Calculated properties

formula	space group	case	theory	remark	electric quadrupole interaction constant eQV_zz/h of O-17 [MHz]
monoclinic HfO2	P21/c	Nb on Hf's site next to Zr on Hf's site, charge 0, spin 1/2, about C1 symmetry, nucleus: O with 1 Nb at 2.04 Å, 1 Zr at 2.04 Å and 1 Hf at 2.14 Å, 2.04 Å from the atom with the most spin	r2SCAN on HSE06 geometries	the sign means little, as η is near 1	-1.25